| crystal | symmetry | method | magnetic moment per atom [Bohr magnetons per atom] |
|---|---|---|---|
| Ga2HgSe2 | R-3m, #166 | r2SCAN+D4 | 0.00 |